According to PBEsol, the band of the bend of SiH bonded to three Si (4 modes per cell) at the reacting site after the step H2O(g) → OH* + H* (at two bonded surface atoms (bare Si and bare Si)) on Si(110) surface with all other sites capped by H (cell area 1.3 nm²) (remark: not checked against measurements; the product may have lower forms) has an infrared intensity per cell for polarization perpendicular to the surface of 1.9 km/mol. At the PBEsol at r²SCAN's lattice level, a substitutional nitrogen impurity complexed with a substitutional germanium impurity in C (space group Fd-3m) (charge -1, Cs symmetry, local vibrational mode: the only one) shows a ν_harm of 1450 1/cm. According to r²SCAN+rVV10 on rev-vdW-DF2 geometries, an ordered monolayer of the alcohol C18H38O (R-OH → RO* + ½ H2, R = octadecyl) on bare Al(111) (4.84 molecules per nm², 1 per cell) (remark: not checked against measurements; a thicker slab binds a little more weakly) has an energy of reaction per attached molecule starting from the unfunctionalised substrate and the gas (negative if downhill) of -2.39 eV. At the HSE06 (relaxed in HSE06) level, O interstitial in amorphous Ga-Zn-O (Ga:Zn = 1:1) (averaged across sites, E_F at the CBM, relative to half the O2 energy) (remark: a learned potential made the glass; not checked against measurements, and a related check on crystals missed) shows a defect formation energy E^f[X^q] for q = 0 of 1.00 eV, a defect formation energy E^f[X^q] for q = -1 of -0.11 eV and a defect formation energy E^f[X^q] for q = -2 of -1.89 eV.